DFT results

Q: What does r2SCAN give for CoB [No. 63]?
A: The calculated density is 7.60 g/cm3, the decomposition energy ΔE<sub>d</sub> (compound minus competing phases) is 20 meV per atom, the cohesive energy is 5.73 eV/atom and the D(E<sub>F</sub>) is 0.31 per eV per atom.
Measurements on CoB (orthorhombic, Pnma) find a density of 7.32 g/cm³.

Task: estimate the r2SCAN+rVV10 result for ZrNBr [Pmmn].
Answer: calculated density 4.77 g/cm3, decomposition energy ΔE<sub>d</sub> (compound minus competing phases) 43 meV per atom and cohesive energy 5.99 eV/atom

Q: What does r2SCAN+rVV10 give for GaSbO<sub>4</sub> [No. 18]?
A: The calculated density is 6.72 g/cm3, the decomposition energy ΔE<sub>d</sub> (compound minus competing phases) is 15 meV per atom and the cohesive energy is 4.73 eV/atom.
When GaSbO4 (tetragonal, P42/mnm) is measured, the density is 6.54 g/cm³ (powder, experimental density).

Q: What does r2SCAN give for Pr<sub>2</sub>ZnTiO<sub>6</sub> [No. 148]?
A: The calculated density is 6.74 g/cm3 and the decomposition energy ΔE<sub>d</sub> (compound minus competing phases) is 16 meV per atom.